{"compound": "FeCl2(10-14)", "system": "reaction Fe* + 2 Cl* + 2 pyridine(g) → Fe vacancy + FeCl2(py)2(g) (py = pyridine) at a top Fe atom (originally bonded to 5 Cl), 1.50 nm² cell", "method": "rev-vdW-DF2//r²SCAN+rVV10", "remark": "not checked against measurements; includes a rearrangement of the surface; its electronic state is in doubt; the vacancy's form may be peculiar to r2SCAN+rVV10", "ΔE_overall per atom removed [eV]": -0.93}
{"compound": "amorphous In-Ga-Zn oxide (In:Ga:Zn = 5:1:3)", "system": "O atom (of those within 4 Å) whose 1s level changes most at an O vacancy holding one H (charge -1; with two electrons trapped on metals)", "method": "LAK on r²SCAN geometries", "remark": "such values missed their lab check; a learned potential made the glass; most sites may ionize in a larger cell; most sites are probably less stable than at charge +1", "mean abs(C_Q) of ¹⁷O over 18 sites [MHz]": 3.35, "smallest absolute ¹⁷O NQCC (C_Q) of 18 oxygen sites [MHz]": 1.63, "maximum absolute nuclear quadrupole coupling constant C_Q of oxygen-17 among 18 sites [MHz]": 6.01, "variability (1 SD) in the magnitude of the ¹⁷O QCC (C_Q) across 18 sites [MHz]": 1.18, "mean magnitude of the ¹⁷O quadrupolar coupling constant C_Q over the 4 sites coordinated by 2 In and 2 Zn [MHz]": 2.81, "¹⁷O quadrupole coupling constant magnitude C_Q averaged over the 3 sites where the ¹⁷O bonds to 1 In, 1 Ga and 1 Zn [MHz]": 4.65}
{"compound": "In at the Σ11 (113)[1-10] symmetric tilt grain boundary in fcc Rh", "system": "substituting for Rh 2.3 Å from the boundary plane, one solute atom per 0.84 nm²", "method": "r2SCAN meta-GGA", "remark": "this method missed its lab check", "ΔE_seg (bulk Rh substitutional reference, negative = exothermic segregation) [eV]": 0.01}
{"compound": "Langmuir–Hinshelwood step Al(CH3)3I* + MoO2I* → Al(CH3)2I* + MoO2(CH3)I* on Mo(111)", "method": "optB88-vdW//rev-vdW-DF2", "remark": "the same calculation in rev-vdW-DF2 missed its lab check; a pose with a barely broken bond is lower; the path may rise further; only an estimate, as no saddle converged", "activation barrier with respect to the separately adsorbed reactants [eV]": 1.05}
{"compound": "beta-Ga2O3", "space_group": "C2/m", "system": "Mg on Ga's site next to a vacancy of Ga, on the Ga site with 4 O neighbours at a mean 1.84 Å and the Ga site with 6 O neighbours at a mean 2.00 Å, net spin 2 μB at charge -2 and 1 μB at charge -3, in a metastable form at charge -3", "method": "HSE06 hybrid DFT", "remark": "the pair isn't bound at some charges; its two charges lie on unlike sites", "(2-/3-) CTL above the VBM [eV]": 2.61, "(2-/3-) CTL below the CBM [eV]": 1.59}
{"compound": "amorphous In-Ga-Zn-O (In:Ga:Zn = 1:2:1)", "system": "In atom (with a share of the trapped electrons; neighbours O at 2.14, 2.22, 2.27, 2.42 and 2.45 Å; nearest metal Zn at 3.02 Å; 3.4 Å from the defect) at an O vacancy holding one H (charge -1; as H on metal; the missing O was bonded to 2 In, 1 Ga and 1 Zn; nearest metals Zn at 1.9 Å, In at 2.3 Å, In at 2.3 Å, Ga at 2.5 Å and In at 3.4 Å)", "method": "r2SCAN meta-GGA", "remark": "a learned potential made the glass; it may ionize in a larger cell; metals trap two of the electrons, and in HSE06 such forms are almost never as stable as charge +1", "s-electron gain inside the atomic sphere vs. the same atom with no defect": 0.09}
{"compound": "periclase (MgO)", "system": "technetium incorporated on the magnesium sublattice (Tc_Mg), μ_tot(q = +1) = 2 μB, μ_tot(q = 0) = 1 μB", "method": "HISS", "offset ΔQ of the potential energy curve minima for charge states +1 and 0 [amu^½ Å]": 1.08, "largest atomic displacement between the +1 and 0 charge states [Å]": 0.10}
{"compound": "bare monoclinic HfO2(001)", "system": "surface Hf atom (bonded to 5 O, and to O of the adsorbate; 0.8 Å below the adsorbate-free surface's top heavy atom) beside intact adsorbed CO2, coverage 0.95 per nm²", "method": "r²SCAN+rVV10", "remark": "the surface is metastable, as it has a lower form", "min. Hf-O bond distance [Å]": 2.01, "largest bond length d(Hf–O) [Å]": 2.24, "bond length between surface Hf and adsorbate O [Å]": 2.30}
{"compound": "inward diffusion of O at the Si/Ti-terminated C54-TiSi2(131) surface", "system": "axes a < b < c, the most weakly bound atom of an adsorbed layer of 5.4 O atoms/nm² (4 per cell), with the others left on the surface, from its most stable site up to 2.15 Å deep to that 2.15 to 4.3 Å deep", "method": "r²SCAN+rVV10 + harmonic transition-state theory on rescaled rev-vdW-DF2 geometries and vibrations", "remark": "not checked against measurements; metastable, as a structure with another adatom moved lies lower", "lg(k/s⁻¹) at 200 °C": 3.3, "lg(k/s⁻¹) at 300 °C": 5.0, "lg(k/s⁻¹) at 400 °C": 6.1}
{"compound": "transition state of the gas-phase silylation Rh(acac)(cod) + SiH2Cl2 → Rh(SiHCl2)(cod) + Hacac", "system": "singlet path, step 2 of 2; Hacac: acetylacetone (enol), acac: acetylacetonate, cod: 1,5-cyclooctadiene", "method": "ωB97X-D3(BJ)", "magnitude of the imaginary wavenumber [cm⁻¹]": 116, "bond length d_Rh–H of the additional bond between the two reacting species [Å]": 1.51, "Mayer bond order of the additional Rh–H bond between the two reactants": 0.77, "Hirshfeld fragment charge (first reactant) [e]": 0.16}
{"compound": "near-interface N_O plus H in an a-Al2O3/a-In3GaZn2O8 stack", "system": "6.9 Å from interface 1 on the amorphous In3GaZn2O8 side", "method": "HSE06 hybrid DFT", "remark": "one site in one model; a metastable level; the glass itself may hold the carrier; includes a wider rearrangement of the stack; its depth differs with its charge; this method missed its lab check", "defect level (+3/+2) above E_V of a-In3GaZn2O8 [eV]": 1.70}
{"compound": "β-Ga2O3 (C2/m) with 4.17% Se occupancy of the Ga sublattice (N_Se = 1.6×10²¹ cm⁻³)", "system": "periodic array of neutral dopants, site beside 4 O, at the undoped r2SCAN lattice, second-lowest competing form, site symmetry m", "method": "r2SCAN meta-GGA", "remark": "not checked against measurements", "energy relative to the preferred form with site symmetry m [eV]": 0.29, "average Se nearest-neighbor distance [Å]": 2.050, "shortest Se nearest-neighbor distance [Å]": 1.846, "longest Se nearest-neighbor bond length [Å]": 2.478, "shift of Se away from its nominal lattice site [Å]": 0.44}
{"compound": "Ir-doped ferromagnetic Ni(111) (one Ni site substituted, 2.0 Å below the surface)", "method": "rev-vdW-DF2", "Ir height above the topmost atoms of the clean surface [Å]": -1.93, "displacement Δr of Ir from its nominal lattice site [Å]": 0.06, "nearest Ir–Ni separation [Å]": 2.49, "Bader charge on Ir [e]": -0.36, "magnetic moment change of the slab [μ_B]": 0.0, "maximum host-atom displacement [Å]": 0.09}
{"compound": "H2O2 on Cp-precovered Ir(111) (1.9 Cp/nm²)", "system": "slab cell with a surface area of 1.61 nm²", "method": "optB88-vdW//rev-vdW-DF2", "remark": "the same calculation in rev-vdW-DF2 missed its lab check on clean surfaces; the layer has a lower arrangement that the search missed; the clean surface's cell may differ in width", "shift in adsorption energy vs. the clean surface (positive if weaker) [eV]": -0.03}
{"compound": "LiF(100)", "system": "ligand transfer F* + PCl3 → Cl* + PFCl2, which hands Cl to a top Li atom (originally bonded to 5 F), 1.18 nm² cell", "method": "ωB97M-V//r²SCAN+rVV10", "remark": "r2SCAN+rVV10 missed its lab check on barriers; the products lie above the transition state; the saddle covers only part of the step", "E_a from the adsorbed state [eV]": 1.55, "energy of the TS referenced to the separated reactants [eV]": 1.13}
{"compound": "protonolysis reaction HfF4 + CH3C(O)OH → Hf(CH3C(O)O)F3 + HF in the gas phase", "method": "PW6B95-D3(BJ)//ωB97X-D3(BJ)", "remark": "the same calculation in ωB97M-V missed its lab check on activation energies; the saddle lies below the separated products", "activation enthalpy ΔH‡ at 298 K for the singlet pathway from isolated reactants [kJ mol⁻¹]": -23.9}
{"compound": "trisilylamine adsorbed on bare wurtzite ZnO(10-10)", "system": "coverage 0.75 per nm², reacted: split into Si3NH7 (on O) and 2 × H (on Zn), 2 Si-H bonds opened", "method": "ωB97M-V//r²SCAN+rVV10", "remark": "not checked against measurements; other products may be lower", "reactive chemisorption energy, gas-phase reference (negative = exothermic) [eV]": -3.68}
{"compound": "aqueous-phase intermediate of the oxidation of Si(GeH3)(OH)2-GeH3, a SiGe cluster model, at its Si-Ge bond by H2O2", "system": "6 further explicit waters, etchant at 1 mol/L, multistep oxidation; at this point: adduct", "method": "ωB97M-V/SMD//B3LYP-D4", "Si-Ge WBO (bond to leaving group)": 0.82, "IAO charge on the central Si atom [e]": 1.25, "IAO charge on the leaving Ge [e]": 0.10}
{"compound": "NO adsorbate on Si–CH3-functionalized α-cristobalite SiO2(101) (Si–CH3: 4.9 nm⁻²)", "system": "coverage 0.61 per nm², reacted: CH3NO (with CH3 from the surface, on Si)", "method": "r²SCAN+rVV10", "remark": "not checked against measurements; other products may be lower", "reactive chemisorption energy, gas-phase reference (negative = exothermic) [eV]": -0.81}
{"compound": "amorphous Si3N4 slab bearing 4.3 NH2 and 4.3 NH per square nanometer of surface", "system": "band of the antisymmetric Si-N stretch of N bonded to Hf and three Si (the lower in wavenumber of 2 such; one mode per cell) at the reacting site after the step N-H* + HfCl4 → N-HfCl3* + HCl, 1.2 nm² per periodic cell", "method": "r²SCAN+rVV10", "remark": "such values missed their lab check in r2SCAN+rVV10; one small patch, and a learned potential made the glass; the product may have lower forms", "harmonic vibrational frequency [cm⁻¹]": 816, "harmonic frequency with H replaced by D [cm⁻¹]": 831}
{"compound": "cubic GaAs", "system": "sulfur incorporated on the arsenic sublattice neighboring a gallium vacancy (S_As–V_Ga), μ_tot(q = 0) = 2 μB, μ_tot(q = -1) = 1 μB", "method": "DD-r²SCAN + one-dimensional multiphonon theory with HSE06 coupling", "remark": "the spin is unsure; from an extrapolated curve; near or past the s-wave limit, so it only shows fast capture; such values missed their lab check badly, and real capture can be far faster", "hole trapping cross-section at 300 K, direct multiphonon mechanism, trap charge -1 before capture [cm²]": 1.6e-13}
{"compound": "Sc in place of one Cu atom 1.0 Å below the Al-terminated θ-CuAl2(001) surface", "system": "Sc relaxes off the site", "method": "rev-vdW-DF2", "remark": "this method missed its lab check on pure metals; a whole plane shifted sideways, so it may depend on the slab's size", "E_sub (Sc replacing Cu, solid Sc and Cu as references) [eV]": 0.24}
{"compound": "otherwise H-covered diamond(111)", "system": "reaction H(g) + CH3* → CH4(g) (abstraction by a radical) at a surface C atom, a neighbouring C bears H, 0.88 nm² cell", "method": "r²SCAN+rVV10", "ZPE(TS) − ZPE(adsorbed state) [eV]": 0.03, "zero-point vibrational contribution to the energy of the activated complex, relative to the separated reactants [eV]": 0.04, "zero-point energy correction to the adsorption energy before reaction [eV]": 0.01, "change in the reaction energy on including ZPE, for separated reactants going to separated products [eV]": 0.13}
{"compound": "ordered Hf0.5Zr0.5O2", "space_group": "Pc", "system": "magnesium incorporated on the hafnium sublattice neighboring titanium incorporated on the hafnium sublattice (Mg_Hf–Ti_Hf), polar orthorhombic phase, Hf and Zr in alternate (001) planes, charge -1, spin 1/2, about C1 symmetry, nucleus: Ti with 7 O at 1.78 to 2.57 Å, part of the defect, 3.8 Å from the atom with the most spin", "method": "PBEsol on HSE06 geometries", "remark": "this charge is never the stable one", "N↑ − N↓ in the atom's Voronoi cell [electrons]": -0.001}
{"compound": "Al-doped monoclinic Hf0.75Zr0.25O2 (P21/c) with Al on 6.25% of cation sites and charge-compensating vacancies on 1.56% of O sites", "system": "no applied stress, one SQS realization with cell contents Hf23Zr7Al2O63", "method": "HSE06 on r²SCAN+rVV10 geometries", "remark": "not checked against measurements", "highest occupied state relative to that of the ferroelectric Pca2_1 phase (anion alignment) [eV]": 0.07, "conduction band edge relative to that of the polar Pca21 phase, with levels aligned at the anions [eV]": 0.33}
{"compound": "the reaction H2O* → OH* + H* on Si-terminated tetragonal WSi2(112) precovered with 14.5 O per nm²", "system": "1.24 nm² cell", "method": "harmonic transition-state theory on RPBE//rev-vdW-DF2", "remark": "the surface itself rearranges; the layer rearranges into a lower form than its reference; the layer rearranges into a higher form than its reference, and a lower one may exist; the layer has a lower arrangement that the search missed; may include a further rebuilding of the surface; only an estimate, as no saddle converged", "300 °C reverse rate constant per site at unit coverages, log10(k/s⁻¹)": -9.0}
{"compound": "the aqueous conversion of [Sn(C3H2O4)(OH)]⁻ (distorted trigonal pyramidal, singlet, ligand bound by 2 carboxyl O) to [Sn(C3H3O4)(OH)2]⁻ (trigonal pyramidal, singlet, ligand bound by 1 carboxyl O, protonated at carboxyl O)", "system": "balanced by liquid water; ligand, in any protonation state: malonate", "method": "r²SCAN-D4/SMD//B3LYP-D4 with no outer waters", "remark": "not checked against measurements", "ΔG°(25 °C) [kJ mol⁻¹]": 24.4}
{"compound": "reaction MoBr4(g) + Si3H8(g) → MoSi2(s) + SiBr4(g) + 4 H2(g)", "method": "rev-vdW-DF2", "remark": "this method missed its lab check, putting depositions too far uphill", "ΔE_elec of reaction [eV]": -4.14, "ΔG_rxn (200 °C, each gas at 1 bar) [eV]": -5.36, "ΔG_rxn (300 °C, each gas at 1 bar) [eV]": -5.58, "ΔG_rxn (400 °C, each gas at 1 bar) [eV]": -5.80}
{"compound": "clean GaN(10-10) surface", "system": "reaction AsH3(g) → AsH2* + H* (dissociative adsorption; AsH2 goes to the Ga atom and H to the N atom) at two top atoms that face each other across a trough (bare Ga and bare N), in-plane supercell area 1.32 nm²", "method": "HSE06-D3(BJ)//r²SCAN+rVV10", "remark": "r2SCAN+rVV10 missed its lab check on barriers", "E_a from the adsorbed state [eV]": 0.23, "apparent barrier referenced to separated reactants [eV]": -0.77, "reverse activation barrier E_a(rev) [eV]": 1.44}
{"compound": "IM3 of Si–N bond cleavage by F⁻(aq), SiF3–N(CH3)SiH3 model cluster of SiCN", "system": "3 further explicit waters, etchant at 1 mol/L, associative path; at this point: adduct", "method": "ωB97M-V/SMD//B3LYP-D4", "Si-N WBO (bond to leaving group)": 0.39, "IAO charge on the central Si atom [e]": 1.95, "IAO charge on the leaving N [e]": -0.78, "Wiberg bond index of the newly formed Si–O bond": 0.58}
{"compound": "gaseous SbCl2(NCO)", "system": "name: dichloro(isocyanato)antimony", "method": "binary-encounter-Bethe (BEB) theory on G0W0 levels//ωB97X-D3(BJ)", "remark": "not checked against measurements", "ionization rate constant K_iz for Maxwellian electrons at T_e = 2 eV [m³/s]": 2.6e-16, "ionization rate constant K_iz for Maxwellian electrons at T_e = 3 eV [m³/s]": 2.6e-15, "ionization rate constant K_iz for Maxwellian electrons at T_e = 5 eV [m³/s]": 1.9e-14, "ionization rate constant K_iz for Maxwellian electrons at T_e = 10 eV [m³/s]": 1e-13}
{"compound": "amorphous In-Zn oxide (In:Zn = 5:1)", "system": "In atom (bonded to 5 O; 3.89 Å from the defect) at an O vacancy (charge +2; the missing O was bonded to 3 In; nearest metals In at 2.3 Å, In at 2.5 Å, In at 3.2 Å, In at 3.6 Å and In at 3.7 Å)", "method": "r2SCAN meta-GGA", "remark": "such values missed their lab check, which had only other elements; a learned potential made the glass; includes a lasting rearrangement of the glass", "C_Q (e²qQ/h) of ¹¹⁵In [MHz]": 198, "quadrupolar asymmetry": 0.28}